Calculations on In1 S2 Si1 Zr2 (#164) with DFT (r2SCAN) yield a V/N of 21.6 Å³/atom.